DFT results

MnCaSrSe3 [Cmcm], iron replacing manganese, 1 in 6 by r²SCAN (remark: not the ground state) => total spin moment ms of the cell 29 μ_B, largest local spin magnetic moment μ_spin 4.328 μ_B
Ga3InBP5 [R3m], tin replacing indium, 1 in 7 by r²SCAN => calculated energy of the lowest unoccupied state relative to the highest occupied state 0.000 eV